Task: estimate the harmonic transition-state theory on r²SCAN+rVV10//rev-vdW-DF2 result for *CCHCH2CCCHCHC + *O → *CCHCHCCCH2CC + *OH on Ir(211) (remark: the same calculation in rev-vdW-DF2 missed its lab check on barriers).
Answer: log10(kf/s⁻¹) at 200 °C, per site at unit coverages -7.3, log10(kf/s⁻¹) at 300 °C, per site at unit coverages -3.7, log10(kf/s⁻¹) at 400 °C, per site at unit coverages -1.2 and log10 kb (s⁻¹ per site, unit coverages) at 300 °C -0.7

Task: estimate the harmonic transition-state theory on optB88-vdW//rev-vdW-DF2 result for the reaction NCHO* → NCO* + H* on Cu(111) (remark: the same calculation in rev-vdW-DF2 missed its lab check on barriers).
Answer: log10 k_fwd (s⁻¹) at 200 °C 4.2, log10 k_fwd (s⁻¹) at 300 °C 5.9, log10 k_fwd (s⁻¹) at 400 °C 7.1 and log10 kb (s⁻¹ per site, unit coverages) at 300 °C 0.4

Q: What does harmonic transition-state theory on rev-vdW-DF2 give for the elementary step CHOH* → CH* + OH* on IrAl(110) with mixed Al/Ir termination (remark: this method missed its lab check on barriers)?
A: The log10 k_fwd (s⁻¹) at 200 °C is 8.4, the log10 k_fwd (s⁻¹) at 300 °C is 9.2, the log10 k_fwd (s⁻¹) at 400 °C is 9.7 and the log10 kb (s⁻¹ per site, unit coverages) at 300 °C is 6.6.

Q: What does harmonic transition-state theory on rev-vdW-DF2 give for the reaction Rh(acac)(cod)* → Rh(acac)* + cod* on Rh(111) precovered with 10.2 Si per nm² (1.57 nm² cell, acac: acetylacetonate, cod: 1,5-cyclooctadiene) (remark: this method missed its lab check on clean surfaces' barriers; a bond is so stretched that an adsorbate may be little more than its pieces; an adsorbed state may be short-lived; the barrier may be far too high, as the path may not begin at the reactant's lowest pose; the surface itself rearranges; only an estimate, as no saddle converged; may be too fast, as any rise to the separated fragments isn't counted)?
A: The log10 k_fwd (s⁻¹) at 200 °C is -5.0, the log10 k_fwd (s⁻¹) at 300 °C is -1.7 and the log10 k_fwd (s⁻¹) at 400 °C is 0.6.

Q: What does harmonic transition-state theory on r²SCAN+rVV10//rev-vdW-DF2 give for the reaction cyclo[CH2CH2CH2CH2CH2CH]* → cyclo[CH2CH2CH2CH2CHCH]* + H* on Al-terminated Al3Ti(110) (remark: the same calculation in rev-vdW-DF2 missed its lab check on barriers)?
A: The log10 k_fwd (s⁻¹) at 200 °C is 1.4, the log10 k_fwd (s⁻¹) at 300 °C is 3.5, the log10 k_fwd (s⁻¹) at 400 °C is 5.0 and the log10 kb (s⁻¹ per site, unit coverages) at 300 °C is 4.9.

Q: What does harmonic transition-state theory on optB88-vdW//rev-vdW-DF2 give for dissociation of adsorbed MoO(acac) into adsorbed MoO and adsorbed acetylacetonate on the (111) surface of Mo (acac: acetylacetonate) (remark: the same calculation in rev-vdW-DF2 missed its lab check on barriers; only an estimate, as no saddle converged)?
A: The log10 k_fwd (s⁻¹) at 200 °C is 3.2, the log10 k_fwd (s⁻¹) at 300 °C is 5.1, the log10 k_fwd (s⁻¹) at 400 °C is 6.4 and the log10 kb (s⁻¹ per site, unit coverages) at 300 °C is 4.3.

Q: What does harmonic transition-state theory on r²SCAN+rVV10//rev-vdW-DF2 give for the elementary step *HCl → *Cl + *H on the Al/Rh-terminated (110) surface of RhAl (remark: the same calculation in rev-vdW-DF2 missed its lab check on barriers)?
A: The log10 k_fwd (s⁻¹) at 200 °C is 13.0, the log10 k_fwd (s⁻¹) at 300 °C is 12.8, the log10 k_fwd (s⁻¹) at 400 °C is 12.7, the log10 kb (s⁻¹ per site, unit coverages) at 300 °C is -1.1 and the log10 of the fraction of gas-phase collisions with the surface that lead to reaction at 300 °C is 0.0.

Q: What does harmonic transition-state theory on rev-vdW-DF2 give for HCN(ads) → CN(ads) + H(ads) on Si-terminated C54-phase TiSi2(111) (remark: this method missed its lab check on barriers)?
A: The log10 k_fwd (s⁻¹) at 200 °C is 0.2, the log10 k_fwd (s⁻¹) at 300 °C is 2.5, the log10 k_fwd (s⁻¹) at 400 °C is 4.2 and the log10 of the fraction of gas-phase collisions with the surface that lead to reaction at 300 °C is -0.6.

Task: estimate the harmonic transition-state theory on RPBE//rev-vdW-DF2 result for the reaction SiHI2* → SiI2* + H* on Si-terminated NiSi2(111) (remark: a reactant or product has no intact minimum).
Answer: log10 k_fwd (s⁻¹) at 200 °C 7.1, log10 k_fwd (s⁻¹) at 300 °C 8.2 and log10 k_fwd (s⁻¹) at 400 °C 9.0

Q: What does harmonic transition-state theory on rev-vdW-DF2 give for the reaction Ti(N(CH3)2)2(NH2)Cl* → Ti(N(CH3)2)2(HCl)(NH)* on N/Ti-terminated TiN(100) (remark: this method missed its lab check on barriers)?
A: The log10 k_fwd (s⁻¹) at 200 °C is -9.6, the log10 k_fwd (s⁻¹) at 300 °C is -5.2, the log10 k_fwd (s⁻¹) at 400 °C is -2.0 and the 300 °C reverse rate constant, log10(k/s⁻¹) is 12.9.

Q: What does harmonic transition-state theory on optB88-vdW//rev-vdW-DF2 give for the reaction SiHBr* → SiH* + Br* on Si-terminated ZrSi2(021) (axes c < a < b) (remark: the same calculation in rev-vdW-DF2 missed its lab check on barriers)?
A: The log10 k_fwd (s⁻¹) at 200 °C is 9.9, the log10 k_fwd (s⁻¹) at 300 °C is 10.3, the log10 k_fwd (s⁻¹) at 400 °C is 10.6 and the log10 kb (s⁻¹ per site, unit coverages) at 300 °C is 3.2.

Task: estimate the harmonic transition-state theory on optB88-vdW//rev-vdW-DF2 result for *CH2CC + *O → *CHCC + *OH on Ni(111) (remark: the same calculation in rev-vdW-DF2 missed its lab check on barriers).
Answer: log10(kf/s⁻¹) at 200 °C, per site at unit coverages 0.1, log10(kf/s⁻¹) at 300 °C, per site at unit coverages 2.4, log10(kf/s⁻¹) at 400 °C, per site at unit coverages 4.0 and log10 kb (s⁻¹ per site, unit coverages) at 300 °C 5.6